Q: What does MACE-MPA-0 (machine-learned potential) give for Y2O2Cl5 in Cmmm?
A: The highest zone-center phonon frequency of the computed cell is 373.8 cm-1.

Q: What does MACE-MPA-0+D3(BJ) (machine-learned potential) give for Bi2VSbO8 in I-4?
A: The highest zone-center phonon frequency of the computed cell is 753.0 cm-1.

Task: estimate the PET-OMat-S (machine-learned potential) result for PdPt₃Ni₄Sn₈ in I4mm.
Answer: highest zone-center phonon frequency of the computed cell 206.1 cm-1

Task: estimate the DFT (PBEsol) result for ordered HgAl₁.₅Ga₀.₅Se₂ in Cm.
Answer: highest zone-center phonon frequency of the computed cell 448.0 cm-1 and E_mix (ref. HgGa₂Se₂ and HgAl₂Se₂, both C2/m) -4.305 meV atom⁻¹

Q: What does DFT (r2SCAN) give for Na₂MnH₆ in Fm-3m?
A: The highest zone-center phonon frequency of the computed cell is 1782 cm-1, the largest single-site spin moment (m_max) is 3.025 Bohr magnetons, the ν (Hill average) is 0.229, the longitudinal sound speed in the polycrystalline material is 4.905 km s⁻¹, the transverse sound velocity v_t of the polycrystalline aggregate is 2.908 km s⁻¹ and the Debye temperature from elastic constants is 434.2 K.

Task: estimate the SevenNet-0 (machine-learned potential) result for Li₂LaSbO₄ in Imma.
Answer: highest zone-center phonon frequency of the computed cell 676.9 cm-1

Q: What does MACE-MPA-0 (machine-learned potential) give for ordered RhMo₀.₅W₀.₅O₅ in Pmm2?
A: The highest zone-center phonon frequency of the computed cell is 751.0 cm-1.

Q: What does SevenNet-0 (machine-learned potential) give for Hf3ZrCr2Mn6 in R3m?
A: The highest zone-center phonon frequency of the computed cell is 270.4 cm-1 and the E_mix (ref. Zr₂CrMn₃ and Hf₂CrMn₃, both R-3m) is -0.477 meV atom⁻¹.